First-principles data

crystal & space group & functional & result \\
\hline
tetragonal Cr1 Fe2 Rh9 & #123 & r2SCAN meta-GGA & ρλ along the worst axis 9.79 ×10⁻¹⁶ Ω m²; current spin polarization 12 % \\
tetragonal Nd1 Zn11 & #141 & r2SCAN meta-GGA & ρλ along the worst axis 25.2 ×10⁻¹⁶ Ω m² \\
hexagonal C3 Ge1 Nb4 & #194 & r2SCAN meta-GGA & ρλ along the worst axis 17.0 ×10⁻¹⁶ Ω m² \\
orthorhombic Al2 Cu1 Ga1 & #63 & r2SCAN meta-GGA & ρλ along the worst axis 10.6 ×10⁻¹⁶ Ω m² \\
tetragonal Al2 Co3 Ga1 & #123 & r2SCAN meta-GGA & ρλ along the worst axis 26.3 ×10⁻¹⁶ Ω m² \\
trigonal Hf6 N2 O1 & #162 & r2SCAN meta-GGA & ρλ along the worst axis 20.1 ×10⁻¹⁶ Ω m² \\
tetragonal Be1 Ce2 Pt4 Si3 & #115 & r2SCAN meta-GGA & ρλ along the worst axis 58.7 ×10⁻¹⁶ Ω m² \\
orthorhombic Pd5 Rh1 Sc6 & #65 & r2SCAN meta-GGA & ρλ along the worst axis 9.86 ×10⁻¹⁶ Ω m² \\
Mn2Fe5 & P-1 & r2SCAN meta-GGA & ρλ along the worst axis 17.0 ×10⁻¹⁶ Ω m²; current spin polarization 59 % \\
orthorhombic Cu6 Ga1 Ge1 & #25 & r2SCAN meta-GGA & ρλ along the worst axis 10.4 ×10⁻¹⁶ Ω m² \\
orthorhombic Ga3 Ge1 Nb12 & #47 & r2SCAN meta-GGA & ρλ along the worst axis 9.91 ×10⁻¹⁶ Ω m² \\
tetragonal Al2 As1 Ni9 & #123 & r2SCAN meta-GGA & ρλ along the worst axis 89.8 ×10⁻¹⁶ Ω m² \\
trigonal La2 N1 O1 & #164 & r2SCAN meta-GGA & ρλ along the worst axis 28.7 ×10⁻¹⁶ Ω m² \\
tetragonal Ni6 W1 Zn1 & #123 & r2SCAN meta-GGA & ρλ along the worst axis 47.1 ×10⁻¹⁶ Ω m² \\
orthorhombic Ru3 Sc2 V1 & #65 & r2SCAN meta-GGA & ρλ along the worst axis 16.8 ×10⁻¹⁶ Ω m² \\
monoclinic Ba2 Ni1 & #12 & r2SCAN+rVV10 & ρλ along the worst axis 81.2 ×10⁻¹⁶ Ω m² \\
monoclinic Fe2 Ta1 Te3 & #11 & r2SCAN+rVV10 & ρλ along the worst axis 363 ×10⁻¹⁶ Ω m²; current spin polarization 7 % \\
monoclinic Al2 Ga1 La8 & #12 & r2SCAN meta-GGA & ρλ along the worst axis 30.8 ×10⁻¹⁶ Ω m² \\
RhPdBi & P4/nmm & r2SCAN meta-GGA & ρλ along the worst axis 47.4 ×10⁻¹⁶ Ω m² \\
RhPd2Sn4 & R-3m & r2SCAN meta-GGA & ρλ along the worst axis 23.9 ×10⁻¹⁶ Ω m² \\
monoclinic In2 Sn2 Sr3 & #12 & r2SCAN meta-GGA & ρλ along the worst axis 74.8 ×10⁻¹⁶ Ω m² \\
hexagonal In1 N2 Sb1 Sc4 & #187 & r2SCAN meta-GGA & ρλ along the worst axis 42.1 ×10⁻¹⁶ Ω m² \\
orthorhombic In3 Ir1 & #62 & r2SCAN meta-GGA & ρλ along the worst axis 22.7 ×10⁻¹⁶ Ω m² \\
tetragonal Co2 Cu1 Fe1 N1 & #123 & r2SCAN meta-GGA & ρλ along the worst axis 17.4 ×10⁻¹⁶ Ω m²; current spin polarization 16 % \\